DFT results

W3Si5C8 (space group Cm), neutral tungsten monovacancy (site 3 of 3), 32-atom supercell, referenced to the pure elements / PBEsol / formation energy 1.72 eV